Calculated properties

N₂O(a) → NO(a) + N(a) on the Rh(111) surface with a preadsorbed chlorine density of 6.0 atoms/nm², periodic surface cell of 1.01 square nanometres by r2SCAN+rVV10//rev-vdW-DF2 (remark: the same calculation in rev-vdW-DF2 missed its lab check on clean surfaces' barriers; the barrier may be too high, as the path starts above the reactants' lowest state; the slab's lower magnetic state isn't used) => activation barrier from the adsorbed reactant 0.73 eV, reverse activation barrier from the separately adsorbed products 1.83 eV, energy of the transition state relative to the gas-phase reactant 0.08 eV, energy of the transition state less that on the clean surface, both relative to the gas 0.71 eV
surface-bound Mo(PF₃)₆ on silicon-terminated tetragonal MoSi₂(112) by detailed balance with unit sticking on optB88-vdW//rev-vdW-DF2 (remark: the same calculation in rev-vdW-DF2 missed its lab check on binding energies) => log10 of the desorption rate constant in s⁻¹ (200 °C) 10.6, log10 of the desorption rate constant in s⁻¹ (300 °C) 11.7, log10 of the desorption rate constant in s⁻¹ (400 °C) 12.5
the reaction NiCp(NO)* → Ni(cyclo[CCHCHCHCH])(NO)* + H* on Ni-terminated δ-Ni2Si(100) (axes b < a < c) precovered with 3.8 Cl per nm², 1.05 nm² cell by harmonic transition-state theory on optB88-vdW//rev-vdW-DF2 (remark: the same calculation in rev-vdW-DF2 missed its lab check on clean surfaces' barriers; the layer rearranges into a higher form than its reference, and a lower one may exist; no saddle was found on the path; may be too fast, as any rise to the separated fragments isn't counted) => log10 of the reaction probability per collision from the gas (300 °C, if the layer doesn't block it) 0.0
alpha-Al₂O₃, carbon–gallium defect pair (C_O–Ga_Al), charge +2, atom: Ga with 5 O at 1.92 to 2.12 Å and 1 C at 1.98 Å, part of the defect by PBEsol ΔSCF on r2SCAN geometries (remark: such values missed their lab check, which had only other elements) => core-level Ga 2p binding-energy shift (relative to Ga on Al's site at charge 0) 0.24 eV
monoclinic HfO2 (P21/c), N on O's site next to Ti on Hf's site, charge 0, spin 1/2, on the O site with 3 Hf at a mean 2.08 Å, about C1 symmetry, nucleus: O with 3 Hf at 2.13 to 2.22 Å and 1 Ti at 2.29 Å, 2.89 Å from the atom with the most spin by HSE06 (remark: this charge is never the stable one) => isotropic ¹⁷O hyperfine coupling a -7.91 MHz, axial ¹⁷O hyperfine coupling b (A∥ = a + 2b) -3.02 MHz, quadrupole coupling eQVzz/h of ¹⁷O -1.29 MHz, field-gradient asymmetry η 0.53, net spin on the atom (in its Voronoi cell) 0.018 electrons, net s spin on the atom (in its PAW sphere) 0.001 electrons
4H-CSi, sulfur–titanium defect pair (S_C–Ti_Si), 4H polytype, charge +1, spin 1/2, on the quasi-cubic site of C and the quasi-cubic site of Si, about Cs symmetry, nucleus: Si with 4 C at 1.84 to 1.94 Å, 2.7 Å from the atom with the most spin, mean of 2 alike by r2SCAN on HSE06 geometries (remark: not fully relaxed; the isotropic part lacks core polarization) => isotropic ²⁹Si hyperfine coupling a -21.7 MHz, axial ²⁹Si hyperfine coupling b (A∥ = a + 2b) -1.15 MHz
the reaction SiH2I2* → SiHI2* + H* on Si-terminated TaSi2(10-12) precovered with 7.9 Br per nm², 1.53 nm² cell by RPBE//rev-vdW-DF2 (remark: the surface itself rearranges; the layer has a lower arrangement that the search missed; the layer rearranges into a higher form than its reference, and a lower one may exist; may include a further rebuilding of the surface; the barrier may be far too high, as the top wasn't joined to the reactant; no saddle, as the path falls straight to the products) => energy of the proposed path's top above the separately adsorbed products 1.78 eV
β-Si₃N₄(0001) slab with 6.0 NH₂ and 6.0 NH surface sites per nm², reaction N-H* + BMe3 → N-BMe2* + CH4 (first ligand exchange), computational cell spanning 1.50 nm^2 by transition-state theory on HSE06-D3(BJ)//r2SCAN+rVV10 with a ωB97M-V cluster correction (remark: r2SCAN+rVV10 missed its lab check on barriers) => log10 of the rate constant of crossing the barrier in s⁻¹ (from the adsorbed state, 300 °C) -0.4, log10 of the rate constant of crossing the barrier in s⁻¹ (from the adsorbed state, 400 °C) 1.7
Si(111), with one CH3 on each top Si atom, etch step (*Si)3Si(CH3) + HCl(g) → (*Si)3SiCl + CH4(g) (HCl replacing CH3), 1.15 nm² cell by HSE06-D3(BJ)//r2SCAN+rVV10 with a ωB97M-V cluster correction (remark: r2SCAN+rVV10 missed its lab check on barriers; a lower path may exist) => activation barrier (from the adsorbed state) 2.17 eV, transition-state energy (relative to the separated reactants) 2.04 eV, reverse barrier (from the adsorbed products) 3.43 eV, overall barrier (largest rise from any state to a later one, desorption included) 2.17 eV
gas-phase abstraction Cu(P(CH3)3)(acac) + NH2 → Cu(CH3C(O)CHC(CH2)O)(P(CH3)3) + NH3, acac: acetylacetonate by ωB97X-D3(BJ) => Hirshfeld charge on the Cu in the first product 0.28 e, N-H distance (new bond in the second product) 1.01 Å, N-H Mayer bond order (new bond in the second product) 1.00, Hirshfeld charge on the N in the second product -0.33 e
Si₃N₄ with an overlayer of SiO₂, O atom (bonded to 1 Si at 1.62 Å and 1 As at 1.90 Å with an angle of 119°; bonded to the added As; 0.8 Å into the amorphous Si3N4 from the interface) at a Si dangling bond (backed by two N and one O) with As in place of the Si (charge -2; at the interface) in a stack by HSE06 ΔSCF (remark: atoms' shifts narrowly missed their lab check; one small model of the interface; includes this model's interface dipole) => core-level O 1s binding-energy shift (relative to the mean line inside the amorphous SiO2 without the defect) -3.24 eV
acid hydrolysis of the Ga–P bond in the GaP cluster model Ga(OH)₂(H₂O)-PH₂ by aqueous H₃O⁺, 1 further explicit water, etchant at 1 mol/L, hydrolysis by r2SCAN-D4/SMD//B3LYP-D4 (remark: this method missed its lab check; includes the metal's uptake of water; the metal may hold too few waters; with so few waters the separated reactants lie too high, so the etchant seems too reactive) => Gibbs energy of the product complex relative to the separated reactants (25 °C) -14.1 kJ/mol
bare tantalum (110) substrate, band of the C-C stretch of CH bonded to two C and Ru (the lower in wavenumber of 2 such; one mode per cell) at the reacting site after the step RuCp2 → Ru(C5H5)* + C5H5*, slab model with a cell area of 1.2 nm² by PBEsol (remark: the product may have lower forms) => mean length of the stretching bonds 1.427 Å
breakdown of AlH(CH₃)₂ already adsorbed on Al/Ru-terminated RuAl(110) into AlH(CH₃)* and CH₃* by harmonic transition-state theory on r2SCAN+rVV10//rev-vdW-DF2 (remark: the same calculation in rev-vdW-DF2 missed its lab check on barriers; it probably has a faster way to split; the saddle is mainly another motion than the bond's breaking; the slab's lower magnetic state isn't used) => log10 of the forward rate constant in s⁻¹ (200 °C) 12.0, log10 of the forward rate constant in s⁻¹ (300 °C) 12.2, log10 of the forward rate constant in s⁻¹ (400 °C) 12.2, log10 of the backward rate constant in s⁻¹ (300 °C, per site at unit coverages) 7.8, log10 of the reaction probability per collision from the gas (300 °C) 0.0
ScF₃(100) at its fivefold site, ligand transfer F* + AlCl(CH3)2 → CH3* + AlFCl(CH3), which hands CH3 to a top Sc atom (originally bonded to 5 F; already with 1 CH3 in place of as many F), in-plane supercell area: 1.62 nm2 by r2SCAN+rVV10 (remark: other bonds change too) => zero-point correction to the activation barrier (from the adsorbed state) -0.08 eV, zero-point correction to the transition-state energy (relative to the separated reactants) -0.02 eV
rutile SnO2 (P42/mnm), Ga on Sn's site next to In on Sn's site, charge -1, spin 1/2, about Cs symmetry, nucleus: Sn with 6 O at 2.01 to 2.16 Å, 2.16 Å from the atom with the most spin by PBEsol on HSE06 geometries (remark: the isotropic part lacks core polarization) => isotropic ¹¹⁹Sn hyperfine coupling a 171 MHz, axial ¹¹⁹Sn hyperfine coupling b (A∥ = a + 2b) 4.79 MHz
gallium zinc oxide (amorphous, 1 Ga per 2 Zn), Zn atom (bonded to 5 O; 2.71 Å from the defect) at interstitial H (charge +1; as a hydroxyl; nearest metals Zn at 2.3 Å, Zn at 2.4 Å, Ga at 2.6 Å, Zn at 2.7 Å and Zn at 3.1 Å) by r2SCAN (remark: such values missed their lab check; a learned potential made the glass; includes a lasting rearrangement of the glass; the sign means little, as η is near 1) => quadrupole coupling C_Q of ⁶⁷Zn 8.0 MHz, field-gradient asymmetry η 0.92
added helium atom in amorphous Ta₃₆Si₁₄N₅₀, in one cell, at the most stable site, with nearby atoms N 2.48, N 2.52, N 2.54, N 2.55, N 2.57, N 2.59, Si 2.66, Ta 2.68, Ta 2.77, N 2.80, Ta 2.93, Ta 3.16, Ta 3.18, Ta 3.22 Å away by r2SCAN (remark: a learned potential made the glass) => Bader charge of He -0.06 e, rough partial volume of He 1.4 Å³, largest displacement of a host atom (one of N) 0.04 Å
wz-ZnO with a cation-site Ca concentration of 8.33%, (0001) film, equibiaxial strain +1%, one SQS realization (Zn₄₄Ca₄O₄₈), lowest unconstrained path found for polarization switching in 48 f.u. by LDA (remark: not checked against measurements) => switching barrier 55.0 meV per formula unit
amorphous 1:3:6 indium-gallium-zinc oxide, O atom (bonded to 3 In and 1 Zn; 3.81 Å from the defect) at an O vacancy (charge +2; the missing O was bonded to 1 Ga and 3 Zn; nearest metals Zn at 2.0 Å, Zn at 2.1 Å, Zn at 2.1 Å, Ga at 2.5 Å and Zn at 3.2 Å) by r2SCAN (remark: such values missed their lab check; a learned potential made the glass) => quadrupole coupling C_Q of ¹⁷O 3.53 MHz, field-gradient asymmetry η 0.45
product complex for the gas-phase ligand-exchange reaction HfH₂Cl₂ + SiH₄ → HfH₃Cl + SiH₃Cl, singlet state by ωB97X-D3(BJ) => entropy at 298 K and 1 bar relative to the separated reactants -142.4 J/(mol K), Hf-Si distance (additional bond between the two reactants) 2.82 Å, Hf-Si Mayer bond order (additional bond between the two reactants) 0.32, Hf-H distance (additional bond between the two reactants) 2.18 Å, Hf-H Mayer bond order (additional bond between the two reactants) 0.20, total Hirshfeld charge on the first reactant's atoms -0.03 e
amorphous 5:1:6 indium-gallium-zinc oxide, O atom (bonded to 1 In, 1 Ga and 2 Zn; 3.65 Å from the defect) at interstitial H (charge +1; as a hydroxyl; nearest metals Zn at 2.4 Å, Zn at 2.4 Å, In at 2.6 Å, Ga at 2.7 Å and In at 2.9 Å) by r2SCAN (remark: not checked against measurements; a learned potential made the glass; without the cell's charged background, about 0.2 eV higher per unit of positive charge; with the core hole its sign may differ) => initial-state O 1s binding-energy shift (relative to its element's mean in the defect-free film) 0.05 eV, initial-state O 1s binding-energy shift (relative to the same atom without the defect) 0.05 eV
MoP (P-6m2), Au on Mo's site by PBEsol on r2SCAN geometries (remark: not checked against measurements) => solution energy (against bulk Au and bulk Mo) 3.59 eV
SiH₃N(CH₃)₂* → SiH₂N(CH₃)₂* + H* elementary reaction on Si-terminated PtSi ((011) facet, axes b < a < c) with an Si precoverage of 15.8 per nm², periodic surface cell of 1.58 square nanometres by harmonic transition-state theory on optB88-vdW//rev-vdW-DF2 (remark: the same calculation in rev-vdW-DF2 missed its lab check on clean surfaces' barriers; the surface itself rearranges; the search may have missed a lower arrangement of the layer; may be too fast, as any rise to the separated fragments isn't counted) => log10 of the forward rate constant in s⁻¹ (200 °C) 4.9, log10 of the forward rate constant in s⁻¹ (300 °C) 6.2, log10 of the forward rate constant in s⁻¹ (400 °C) 7.2, log10 of the reaction probability per collision from the gas (300 °C) -2.0